Computed values

With r2SCAN+rVV10, we obtain for Ba₂Mn₂Bi₂O in P6₃/mmc a rms displacement at 298 K (O, c) of 0.093 Å and a rms displacement at 298 K (O, perpendicular to c) of 0.115 Å.
With r2SCAN+rVV10, we obtain for K₄ZnAs₂ in R3̄m a vibrational free energy (50 K) of 19 meV/atom, a vibrational free energy (100 K) of 12 meV/atom, a vibrational free energy (200 K) of -17 meV/atom, a vibrational free energy (298 K) of -57 meV/atom, a vibrational free energy (600 K) of -226 meV/atom and a vibrational free energy (1000 K) of -509 meV/atom.
With r2SCAN+rVV10, we obtain for Cs2LiRuCl6 in P-3m1 a rms displacement at 298 K (Cl, c) of 0.140 Å and a rms displacement at 298 K (Cl, perpendicular to c) of 0.140 Å.
With DFT-r2SCAN, we obtain for SrGa₂SnO₆ in R3̄ (at T = 600 K) a frequency below which heat is carried in 100 nm grains (50%) of 72 cm-1 and a frequency below which heat is carried in 100 nm grains (90%) of 242 cm-1.
With r2SCAN+U, we obtain for Ca₃MgFe₂(CO₃)₆ in P1̄ a volume of 10.9 Å³ per atom.
Calculations on Li8SiO6 in P63cm (at 300 K) with DFT-r2SCAN yield a lattice thermal conductivity within one 100 nm grain (a) of 6.5 W/(m K), a lattice thermal conductivity within one 100 nm grain (b) of 6.5 W/(m K) and a lattice thermal conductivity within one 100 nm grain (c) of 5.4 W/(m K).
With r2SCAN + spin-orbit coupling, we obtain for SrCuSb in P6₃/mmc (remark: The undoped crystal's own electrons and holes change the coefficient by 10 μV/K or more up to 10¹⁹ per cm³ at 300 K, up to 10¹⁹ at 600 K and up to 10²⁰ at 900 K, and the second set's often at heavier doping and lower temperature too. Those values hang on the overlap, and on giving electrons and holes the same relaxation time. r2SCAN can close a real gap. HSE06 gives these bands a gap of 0.23 eV) a undoped Seebeck coefficient with scattering by density of states (300 K) of 51 μV/K, a undoped Seebeck coefficient with scattering by density of states (600 K) of 42 μV/K and a undoped Seebeck coefficient with scattering by density of states (900 K) of 43 μV/K.
Calculations on Cs₂Ni₃Se₄ in Fmmm with DFT-HSE06 yield an electronic permittivity of 5.80, a refractive index of 2.41, a birefringence of 0.460, a reflectance below the gap of 0.171 and an electronic polarisability of 34.4 Å³ per formula unit.
With DFT-r2SCAN, we obtain for Cu₃VTe₂Se₂ in Cmm2 (at T = 300 K) a frequency below which heat is carried in 100 nm grains (50%) of 45 cm-1 and a frequency below which heat is carried in 100 nm grains (90%) of 94 cm-1.
With DFT-r2SCAN, we obtain for Ca₂HfS₄ in Cmmm (at T = 300 K) a median free path (heat carriers) of 23 nm, a median speed (heat carriers) of 2.7 km/s and a median lifetime (heat carriers) of 10 ps.
Calculations on GaSb₃(PO₄)₆ in R3 with DFT-r2SCAN yield a rms displacement along one axis at 298 K (Ga) of 0.068 Å, a rms displacement along one axis at 298 K (Sb) of 0.060 Å, a rms displacement along one axis at 298 K (P) of 0.066 Å and a rms displacement along one axis at 298 K (O) of 0.098 Å.
Calculations on Zr₄GaC₂ in Cmcm with DFT-r2SCAN yield a highest mode slope of 4.1 cm-1/GPa, a highest mode Gruneisen parameter of 1.17, a least Gruneisen parameter of modes from 50 cm-1 of 0.77 and a bulk modulus of 159 GPa.
With DFT-r2SCAN, we obtain for Ag3Sn2Ge3P6 in I-43m a nearest neighbours (Ge–P) of 2.34 Å, a nearest neighbours (Ag–P) of 2.60 Å and a nearest neighbours (Sn–P) of 2.62 Å.
Calculations on TiMo₂AlC₂ MAX phase with DFT-r2SCAN yield a rms displacement at 298 K (Ti, c) of 0.057 Å, a rms displacement at 298 K (Ti, perpendicular to c) of 0.049 Å, a rms displacement at 298 K (Mo, c) of 0.050 Å, a rms displacement at 298 K (Mo, perpendicular to c) of 0.053 Å, a rms displacement at 298 K (Al, c) of 0.060 Å and a rms displacement at 298 K (Al, perpendicular to c) of 0.085 Å.
With r2SCAN+rVV10, we obtain for Sr2TeSe in R-3m a vibrational free energy (50 K) of 19 meV/atom, a vibrational free energy (100 K) of 13 meV/atom, a vibrational free energy (200 K) of -14 meV/atom, a vibrational free energy (298 K) of -53 meV/atom, a vibrational free energy (600 K) of -217 meV/atom and a vibrational free energy (1000 K) of -495 meV/atom.
Calculations on electrons in SnGe2F6 in C2/c with r2SCAN + spin-orbit coupling yield a Seebeck coefficient at 300 K (doping 1e+18 per cm³) of -560 μV/K, a Seebeck coefficient at 300 K (doping 1e+19 per cm³) of -364 μV/K, a Seebeck coefficient at 300 K (doping 1e+20 per cm³) of -180 μV/K and a Seebeck coefficient at 300 K (doping 1e+21 per cm³) of -55 μV/K.